Simulation summary

OH-terminated α-cristobalite SiO$_{2}$(101), 4.9 single SiOH/nm², reaction O-Ti(C5H5)(NMe2)2* + O3 → O-Ti(NMe2)2(C5H5O3)* (oxidant's insertion; following O-H* + TiCp(NMe2)3 → O-Ti(C5H5)(NMe2)2* + HNMe2; the grafted Ti is bonded to one O of the surface), surface cell area 1.63 nm² by transition-state theory on HSE06-D3(BJ)//r2SCAN+rVV10 (remark: not checked against measurements; a higher saddle may lie on the way; one determinant describes ozone poorly) => common logarithm of the barrier-crossing frequency per free site, in s⁻¹, from the gas at 1 Torr and 200 °C -0.5, common logarithm of the barrier-crossing frequency per free site, in s⁻¹, from the gas at 1 Torr and 300 °C -0.2, common logarithm of the barrier-crossing frequency per free site, in s⁻¹, from the gas at 1 Torr and 400 °C 0.0
clean Ge(001)-2×1, reaction Si3H8(g) → Si3H7* + H* (dissociative adsorption) at the two atoms of one dimer (bare Ge and bare Ge), 2.56 nm² cell by transition-state theory on HSE06-D3(BJ)//r2SCAN+rVV10 (remark: r2SCAN+rVV10 missed its lab check on barriers) => common logarithm of the barrier-crossing frequency per free site, in s⁻¹, from the gas at 1 Torr and 300 °C 3.5, common logarithm of the barrier-crossing frequency per free site, in s⁻¹, from the gas at 1 Torr and 400 °C 2.9, common logarithm of the barrier-crossing frequency per free site, in s⁻¹, from the gas at 1 Torr and 500 °C 2.6, lg(k/s⁻¹), adsorbed state → TS, at 300 °C 6.9, lg(k/s⁻¹), adsorbed state → TS, at 400 °C 7.7, lg(k/s⁻¹), adsorbed state → TS, at 500 °C 8.3
β-Si$_{3}$N$_{4}$(0001) surface with 6.0 NH$_{2}$/nm² and 6.0 NH/nm², reaction Ni(CO)4 → Ni(CO)3* + CO (neutral ligand's displacement), surface cell area 1.50 nm² by transition-state theory on RPBE//r2SCAN+rVV10 (remark: not checked against measurements) => common logarithm of the barrier-crossing frequency per free site, in s⁻¹, from the gas at 1 Torr and 100 °C -16.1, common logarithm of the barrier-crossing frequency per free site, in s⁻¹, from the gas at 1 Torr and 200 °C -12.0, common logarithm of the barrier-crossing frequency per free site, in s⁻¹, from the gas at 1 Torr and 300 °C -9.4, common logarithm of the barrier-crossing frequency per free site, in s⁻¹, from the gas at 1 Torr and 400 °C -7.5
(110)-oriented RuO$_{2}$ with a clean surface, etch step NF3(g) → F (on 1 Ru) + NF2 (on 1 Ru) (NF3 breaking its N-F bond), surface unit cell of 1.18 nm² by transition-state theory on r2SCAN+rVV10 (remark: not checked against measurements; r2SCAN+rVV10's magnetism here may be an artefact) => log10 of the gas-surface reaction rate per open site in s⁻¹ at 1 Torr and 600 °C, gas phase as the initial state 4.3, log10 of the rate coefficient in s⁻¹ for crossing the activation barrier from the adsorbed state, 25 °C 9.3, log10 of the rate coefficient in s⁻¹ for crossing the activation barrier from the adsorbed state, 250 °C 10.7, log10 of the rate coefficient in s⁻¹ for crossing the activation barrier from the adsorbed state, 600 °C 11.5
hydroxylated anatase TiO$_{2}$(001) with 4.7×10¹⁴ cm⁻² terminal OH groups, reaction OH* + MeOH → OMe* + H2O (surface group's replacement), surface cell area 1.28 nm² by transition-state theory on r2SCAN+rVV10 (remark: not checked against measurements; the products lie above the transition state) => common logarithm of the barrier-crossing frequency per free site, in s⁻¹, from the gas at 1 Torr and 400 °C 4.6, lg(k/s⁻¹), adsorbed state → TS, at 100 °C 8.3, lg(k/s⁻¹), adsorbed state → TS, at 200 °C 9.3, lg(k/s⁻¹), adsorbed state → TS, at 300 °C 9.9, lg(k/s⁻¹), adsorbed state → TS, at 400 °C 10.4
4H-SiC(0001) with a monolayer of H (one on each outermost Si atom), etch step (*C)2Si(OH)2 + H2O(g) → (*C)Si(OH)3 + *CH (H2O breaking the Si-C back bond; once the site has reacted with 1 H2O), 0.98 nm² supercell by transition-state theory on rev-vdW-DF2//r2SCAN+rVV10 (remark: r2SCAN+rVV10 missed its lab check on barriers; on the hexagonally stacked one of this polytype's two terraces) => log10 of the elementary-step rate per free surface site in s⁻¹ from the gas at p = 1 Torr and T = 25 °C -30.7, log10 of the elementary-step rate per free surface site in s⁻¹ from the gas at p = 1 Torr and T = 250 °C -16.9, log10 of the elementary-step rate per free surface site in s⁻¹ from the gas at p = 1 Torr and T = 600 °C -9.5, log₁₀[k(25 °C)/s⁻¹] for reaction from the adsorbed complex -26.7, log₁₀[k(250 °C)/s⁻¹] for reaction from the adsorbed complex -10.5, log₁₀[k(600 °C)/s⁻¹] for reaction from the adsorbed complex -2.0
amorphous Si2N2O with 1.7 NH2, 3.4 OH and 3.4 NH per nm², etch step (*NH)2(*O)SiF + HF(g) → (*NH)2SiF2 + *OH (HF breaking the Si-O back bond, with a neighbouring group of the surface as the proton's relay), at the Si that starts bonded to F at 1.59, O at 1.64, N at 1.69 and N at 1.71 Å, whose 1.64 Å bond breaks, 1.18 nm² cell by transition-state theory on r2SCAN+rVV10 (remark: this method missed its lab check on barriers; its edge-sharing tetrahedra may be unusually reactive; one patch of a glass that a learned potential made; one site of one small amorphous model; the surface is metastable, as it has a lower form) => log10 of the elementary-step rate per free surface site in s⁻¹ from the gas at p = 1 Torr and T = 250 °C -3.9, log10 of the elementary-step rate per free surface site in s⁻¹ from the gas at p = 1 Torr and T = 600 °C -1.0, log₁₀[k(25 °C)/s⁻¹] for reaction from the adsorbed complex -15.4, log₁₀[k(250 °C)/s⁻¹] for reaction from the adsorbed complex -2.9, log₁₀[k(600 °C)/s⁻¹] for reaction from the adsorbed complex 3.7
fluorinated hexagonal wurtzite (P6_3mc) ZnO(10$\bar{1}$0) with 11.9 F/nm², ligand transfer F* + CH3OH → OCH3* + HF, which hands OCH3 to a top Zn atom (originally bonded to 4 F and 1 O), surface unit cell of 1.34 nm² by transition-state theory on r2SCAN+rVV10 (remark: this method missed its lab check on barriers; a higher saddle may lie on the way; the products lie above the transition state; the surface is metastable, as it has a lower form) => log10 of the gas-surface reaction rate per open site in s⁻¹ at 1 Torr and 350 °C, gas phase as the initial state 4.8, log10 of the rate coefficient in s⁻¹ for crossing the activation barrier from the adsorbed state, 150 °C 6.6, log10 of the rate coefficient in s⁻¹ for crossing the activation barrier from the adsorbed state, 250 °C 8.0, log10 of the rate coefficient in s⁻¹ for crossing the activation barrier from the adsorbed state, 350 °C 8.9
Cl/Si(100)-(2×1) with Cl-Si-Si-Cl dimers, etch step Cl2(g) → Cl (on the site's neighbour Si and the site's own Sn) + Cl (on the site's own Sn), with the surface's Si-Sn (the named bond) parted (the first reaction of Cl2 near the Sn-Si back bond of (*Si)2SnCl2; once the site has reacted with 1 Cl2; Sn in place of the reacting Si atom), 1.18 nm² supercell by transition-state theory on r2SCAN+rVV10 (remark: this method missed its lab check on barriers; a higher saddle may lie on the way; another bond may react more easily; includes the strain of a crowded layer) => log10 of the elementary-step rate per free surface site in s⁻¹ from the gas at p = 1 Torr and T = 25 °C -9.6, log10 of the elementary-step rate per free surface site in s⁻¹ from the gas at p = 1 Torr and T = 250 °C -4.5, log10 of the elementary-step rate per free surface site in s⁻¹ from the gas at p = 1 Torr and T = 600 °C -1.6, log₁₀[k(25 °C)/s⁻¹] for reaction from the adsorbed complex -3.7, log₁₀[k(250 °C)/s⁻¹] for reaction from the adsorbed complex 3.0, log₁₀[k(600 °C)/s⁻¹] for reaction from the adsorbed complex 6.5
(2×1) oxygen-covered W(110) surface at half-monolayer coverage in threefold sites, reaction InMe3 → InMe2* + Me* (dissociative adsorption), surface cell area 1.13 nm² by transition-state theory on rev-vdW-DF2//r2SCAN+rVV10 (remark: r2SCAN+rVV10 missed its lab check on barriers; a barrierless path may exist) => common logarithm of the barrier-crossing frequency per free site, in s⁻¹, from the gas at 1 Torr and 400 °C 4.3
bare monoclinic ZrO2(001), etch step CCl4(g) → CCl3 (near the surface, with no covalent bond to it) + Cl (on 2 Zr), where the CCl3 is held as a cation (CCl4 breaking its C-Cl bond), 1.07 nm² cell by transition-state theory on r2SCAN+rVV10 (remark: not checked against measurements; the saddle may be that of another motion; the surface is metastable, as it has a lower form) => log10 of the gas-surface reaction rate per open site in s⁻¹ at 1 Torr and 25 °C, gas phase as the initial state 0.2, log10 of the gas-surface reaction rate per open site in s⁻¹ at 1 Torr and 250 °C, gas phase as the initial state 0.9, log10 of the gas-surface reaction rate per open site in s⁻¹ at 1 Torr and 600 °C, gas phase as the initial state 1.4, log10 of the rate coefficient in s⁻¹ for crossing the activation barrier from the adsorbed state, 25 °C 1.3, log10 of the rate coefficient in s⁻¹ for crossing the activation barrier from the adsorbed state, 250 °C 6.1, log10 of the rate coefficient in s⁻¹ for crossing the activation barrier from the adsorbed state, 600 °C 8.7
bare (001) surface of monoclinic WO$_{3}$, etch step Br2(g) → Br (on 1 O) + Br (on 1 W) (Br2 breaking its Br-Br bond), surface unit cell of 1.08 nm² by transition-state theory on RPBE//r2SCAN+rVV10 (remark: not checked against measurements) => log10 of the gas-surface reaction rate per open site in s⁻¹ at 1 Torr and 25 °C, gas phase as the initial state -36.2, log10 of the gas-surface reaction rate per open site in s⁻¹ at 1 Torr and 250 °C, gas phase as the initial state -20.1, log10 of the gas-surface reaction rate per open site in s⁻¹ at 1 Torr and 600 °C, gas phase as the initial state -11.3
surface-fluorinated monoclinic HfO$_{2}$($\bar{1}$11) (F coverage: 18.3 atoms/nm²), ligand transfer F* + AlCl2(CH3) → Cl* + AlFCl(CH3), which hands Cl to a top Hf atom (originally bonded to 5 F and 3 O), surface unit cell of 1.31 nm² by transition-state theory on r2SCAN+rVV10 (remark: this method missed its lab check on barriers; a higher saddle may lie on the way; a lower path may exist; other bonds change too; the barrier may be largely the molecule's release from another site; the products lie above the transition state; the starting site has a lower form; the surface is metastable, as it has a lower form) => log10 of the gas-surface reaction rate per open site in s⁻¹ at 1 Torr and 250 °C, gas phase as the initial state -2.2, log10 of the gas-surface reaction rate per open site in s⁻¹ at 1 Torr and 350 °C, gas phase as the initial state -1.9, log10 of the rate coefficient in s⁻¹ for crossing the activation barrier from the adsorbed state, 150 °C -5.5, log10 of the rate coefficient in s⁻¹ for crossing the activation barrier from the adsorbed state, 250 °C -2.1, log10 of the rate coefficient in s⁻¹ for crossing the activation barrier from the adsorbed state, 350 °C 0.2
otherwise clean AlN(10$\bar{1}$0) surface, reaction GeH4(g) + NH2* → NH(GeH3)* + H2(g) (exchange with a surface group; the molecule's Ge atom gives one of its own H atoms to the leaving group, and takes the surface's) at a surface Al atom, with an H-terminated N neighbour, 1.23 nm² supercell by transition-state theory on HSE06-D3(BJ)//r2SCAN+rVV10 (remark: not checked against measurements; a lower path may exist; the reference surface relaxed to a lower form; the surface rearranged as it relaxed) => common logarithm of the barrier-crossing frequency per free site, in s⁻¹, from the gas at 1 Torr and 1100 °C -3.3, common logarithm of the barrier-crossing frequency per free site, in s⁻¹, from the gas at 1 Torr and 1350 °C -1.9, common logarithm of the barrier-crossing frequency per free site, in s⁻¹, from the gas at 1 Torr and 1600 °C -0.9, base-10 logarithm of the rate constant (s⁻¹) at 1100 °C, with an intermediate as the initial state 2.0, base-10 logarithm of the rate constant (s⁻¹) at 1350 °C, with an intermediate as the initial state 4.0, base-10 logarithm of the rate constant (s⁻¹) at 1600 °C, with an intermediate as the initial state 5.5
Si$_{0.5}$Ge$_{0.5}$(100) (2×1) reconstruction with one F on each atom of the dimers, etch step F2(g) → F (on a further Ge and a further Si) + F (on the site's own Si), with the surface's Ge-Si parted (the first reaction of F2 near the Si-Ge dimer bond of (*Ge)2(*GeF)SiF), near the site: one Ge atom starts bonded to F at 1.74, Si at 2.40, Si at 2.41, Si at 2.46 Å, 1.22 nm² cell by transition-state theory on RPBE//r2SCAN+rVV10 (remark: r2SCAN+rVV10 missed its lab check on barriers; another bond may react more easily; one random arrangement of the alloy; the saddle may be that of another motion) => log10 of the gas-surface reaction rate per open site in s⁻¹ at 1 Torr and 25 °C, gas phase as the initial state 0.2, log10 of the gas-surface reaction rate per open site in s⁻¹ at 1 Torr and 250 °C, gas phase as the initial state 1.7, log10 of the gas-surface reaction rate per open site in s⁻¹ at 1 Torr and 600 °C, gas phase as the initial state 2.6
otherwise clean GaAs(001) c(4×4)α, reaction PH3(g) + Cl* → PH2* + HCl(g) (exchange with a surface group; the molecule's H atom bonds to the surface group's Cl atom, and the rest of the molecule stays on the surface) at a surface Ga atom, H on a neighbouring As, middle dimer of its block, 1.28 nm² cell by transition-state theory on HSE06-D3(BJ)//r2SCAN+rVV10 (remark: not checked against measurements; the barrier may be largely the molecule's release from another site) => common logarithm of the barrier-crossing frequency per free site, in s⁻¹, from the gas at 1 Torr and 400 °C -2.5, common logarithm of the barrier-crossing frequency per free site, in s⁻¹, from the gas at 1 Torr and 550 °C -1.3, common logarithm of the barrier-crossing frequency per free site, in s⁻¹, from the gas at 1 Torr and 700 °C -0.5, lg(k/s⁻¹), adsorbed state → TS, at 400 °C 1.0, lg(k/s⁻¹), adsorbed state → TS, at 550 °C 3.3, lg(k/s⁻¹), adsorbed state → TS, at 700 °C 4.8
HfF$_{4}$(100), ligand transfer F* + SiBr4 → Br* + SiFBr3, which hands Br to a top Hf atom (originally bonded to 6 F), surface unit cell of 1.52 nm² by transition-state theory on ωB97M-V//r2SCAN+rVV10 (remark: r2SCAN+rVV10 missed its lab check on barriers) => log10 of the gas-surface reaction rate per open site in s⁻¹ at 1 Torr and 150 °C, gas phase as the initial state -3.4, log10 of the gas-surface reaction rate per open site in s⁻¹ at 1 Torr and 250 °C, gas phase as the initial state -2.8, log10 of the gas-surface reaction rate per open site in s⁻¹ at 1 Torr and 350 °C, gas phase as the initial state -2.3, log10 of the rate coefficient in s⁻¹ for crossing the activation barrier from the adsorbed state, 150 °C 2.2, log10 of the rate coefficient in s⁻¹ for crossing the activation barrier from the adsorbed state, 250 °C 4.0, log10 of the rate coefficient in s⁻¹ for crossing the activation barrier from the adsorbed state, 350 °C 5.3
hydroxylated bixbyite In$_{2}$O$_{3}$(111) with 3.4 bridging OH/nm², reaction O-SnMe(NMe2)2* + H2O → O-SnMe(NMe2)(OH)* + HNMe2 (co-reactant's ligand exchange; following O-H* + SnMe(NMe2)3 → O-SnMe(NMe2)2* + HNMe2; the grafted Sn is bonded to one O of the surface), surface cell area 1.78 nm² by transition-state theory on ωB97M-V//r2SCAN+rVV10 (remark: r2SCAN+rVV10 missed its lab check on barriers; the barrier may be largely the molecule's release from another site) => common logarithm of the barrier-crossing frequency per free site, in s⁻¹, from the gas at 1 Torr and 100 °C 3.0, common logarithm of the barrier-crossing frequency per free site, in s⁻¹, from the gas at 1 Torr and 200 °C 2.6, common logarithm of the barrier-crossing frequency per free site, in s⁻¹, from the gas at 1 Torr and 300 °C 2.4, common logarithm of the barrier-crossing frequency per free site, in s⁻¹, from the gas at 1 Torr and 400 °C 2.2, lg(k/s⁻¹), adsorbed state → TS, at 100 °C 4.0, lg(k/s⁻¹), adsorbed state → TS, at 200 °C 5.9
(110)-oriented InP with a clean surface, etch step CH3F(g) → CH3 (on 1 P) + F (on 1 In) (CH3F breaking its C-F bond), surface unit cell of 1.47 nm² by transition-state theory on rev-vdW-DF2//r2SCAN+rVV10 (remark: not checked against measurements) => log10 of the gas-surface reaction rate per open site in s⁻¹ at 1 Torr and 25 °C, gas phase as the initial state -3.1, log10 of the gas-surface reaction rate per open site in s⁻¹ at 1 Torr and 250 °C, gas phase as the initial state -1.0, log10 of the gas-surface reaction rate per open site in s⁻¹ at 1 Torr and 600 °C, gas phase as the initial state 0.4, log10 of the rate coefficient in s⁻¹ for crossing the activation barrier from the adsorbed state, 25 °C 1.6, log10 of the rate coefficient in s⁻¹ for crossing the activation barrier from the adsorbed state, 250 °C 5.8, log10 of the rate coefficient in s⁻¹ for crossing the activation barrier from the adsorbed state, 600 °C 8.1
otherwise clean InN(10$\bar{1}$0) surface, reaction H2O(g) + CH3* → OH* + CH4(g) (exchange with a surface group; the molecule's H atom bonds to the surface group's C atom, and the rest of the molecule stays on the surface) at a surface In atom, with an H-terminated N neighbour, 1.61 nm² supercell by transition-state theory on rev-vdW-DF2//r2SCAN+rVV10 (remark: not checked against measurements) => common logarithm of the barrier-crossing frequency per free site, in s⁻¹, from the gas at 1 Torr and 400 °C 2.1, common logarithm of the barrier-crossing frequency per free site, in s⁻¹, from the gas at 1 Torr and 550 °C 2.2, common logarithm of the barrier-crossing frequency per free site, in s⁻¹, from the gas at 1 Torr and 700 °C 2.4, lg(k/s⁻¹), adsorbed state → TS, at 400 °C 7.6, lg(k/s⁻¹), adsorbed state → TS, at 550 °C 8.5, lg(k/s⁻¹), adsorbed state → TS, at 700 °C 9.2
(110)-oriented GaSb with a clean surface, etch step *Ga + *SbH2 + HF(g) → *Ga-F + SbH3(g) (HF turning SbH2 into SbH3; once the site has reacted with 2 HF), surface unit cell of 1.58 nm² by transition-state theory on ωB97M-V//r2SCAN+rVV10 (remark: not checked against measurements; a higher saddle may lie on the way; the products lie above the transition state; the reference surface relaxed to a lower form) => log10 of the gas-surface reaction rate per open site in s⁻¹ at 1 Torr and 25 °C, gas phase as the initial state -4.4, log10 of the gas-surface reaction rate per open site in s⁻¹ at 1 Torr and 250 °C, gas phase as the initial state -1.6, log10 of the gas-surface reaction rate per open site in s⁻¹ at 1 Torr and 600 °C, gas phase as the initial state 0.0, log10 of the rate coefficient in s⁻¹ for crossing the activation barrier from the adsorbed state, 25 °C -1.7, log10 of the rate coefficient in s⁻¹ for crossing the activation barrier from the adsorbed state, 250 °C 4.1, log10 of the rate coefficient in s⁻¹ for crossing the activation barrier from the adsorbed state, 600 °C 7.3